DFT results

LuMg₂In in P4/mmm, NSP calculation
functional: DFT-r2SCAN
ΔH_f: -0.3 eV atom⁻¹